First-principles data

| Crystal | Symmetry | Functional | Remark | Result |
|---|---|---|---|---|
| AuSbTe | C2/m | r2SCAN | - | volume per atom 26.4 A^3/atom |
| La2Cd17 | R-3m | a learned potential, Reuss's bound at 300 K, on a structure that the potential relaxed and DFT didn't | - | K_R (300 K, MLIP) 62.4 GPa |
| Ba3SbF4 | P4/mmm | r2SCAN+rVV10 | - | volume per atom 23.5 A^3/atom |
| SrPdZn2 | Cmcm | r2SCAN | - | magnetic moment 0.00 Bohr magnetons per atom |
| Cs2PdSe2 | Immm | evGW0 | - | computed E_gap 2.35 eV |
| UHfZr2N4 | R3m | r2SCAN | - | ρ 10.82 g/cc; E_hull (compound itself excluded from the hull) 17 meV/atom; cohesive energy per atom 7.16 eV atom⁻¹; DOS(E_F) 0.39 per eV per atom |
| stannite Cu2HgGeS4 | - | HSE06 | - | magnetic moment 0.00 Bohr magnetons per atom |
| Cs3BiO4 | Pnma | r2SCAN+rVV10 | - | volume per atom 25.8 A^3/atom |
| RbSnBr3 | Pmc2_1 | r2SCAN+rVV10 | - | volume per atom 36.9 A^3/atom |
| KLi5Se3 | P3m1 | r2SCAN+rVV10 | - | volume per atom 19.0 A^3/atom |
| Ti2AlC MAX phase | P6_3/mmc | PBEsol | - | phonon-limited resistivity along the most conductive direction at 300 K 8.47 μΩ cm; ratio of the largest to the smallest principal resistivity 4.04; electron-phonon resistivity at 77 K in the Ziman approximation 0.68 μΩ cm; temperature coefficient of resistivity (TCR) due to electron-phonon scattering at 300 K 0.448 % per K; electron mean free time in the Drude model at 300 K 29.8 fs; DFT-PBEsol intraband plasma frequency 3.81 eV |
| Nd4Ti4O9Se5 | P4/mmm | r2SCAN | without LO-TO splitting | top zone-centre optical mode 932 cm-1 |
| Cu2Au | Pnma | r2SCAN | - | volume per atom 13.6 A^3/atom |
| ZnAl2SiP4 | P-42m | r2SCAN+rVV10 | - | ρ 2.87 g/cc; E_hull (compound itself excluded from the hull) 31 meV/atom; cohesive energy per atom 4.05 eV atom⁻¹ |
| MgGaCl3 | R3m | r2SCAN | - | volume per atom 24.8 A^3/atom |
| MgPtIn | F-43m | r2SCAN | - | mean interband contribution to Im ε between 800 and 2500 nm 25.9; spectrally averaged (700–1350 nm) volume-normalised absorption of a small nanosphere in water 2.6 μm² per μm³; spectrally averaged (400–700 nm) volume-normalised absorption of a small nanosphere in water 31.2 μm² per μm³ |